Calculated properties

MgPt3O6 [Cmmm] by r²SCAN → net moment 0.00 μB/atom